We ran r2SCAN on an O atom (bonded to 1 Ga and 3 Zn; 2.80 Å from the defect) at an O vacancy holding one H (charge -1; as H on metal; the missing O was bonded to 2 Ga and 1 Zn; nearest metals Ga at 1.6 Å, Zn at 2.0 Å, Ga at 2.9 Å, Zn at 3.0 Å and Zn at 3.3 Å) in amorphous Ga-Zn-O with Ga:Zn = 1:5 (remark: such values missed their lab check; a learned potential made the glass; metals trap two of the electrons, and in HSE06 such forms are almost never as stable as charge +1; the sign means little, as η is near 1) and found that its NQCC C_Q for ¹⁷O is -2.45 MHz and its quadrupolar asymmetry is 0.97.

When the removal of one surface atom as Zr(g) on initially bare ZrN(100), after replacing 2.4 N per nm² by 2 O each (0.84 nm² cell) is calculated with rev-vdW-DF2//r²SCAN+rVV10 (remark: not checked against measurements; a rebuilt layer, which a real surface needn't reach; an upper bound), the E_rem, lowest value among the sites found, any ligands sourced from the surface is 8.39 eV.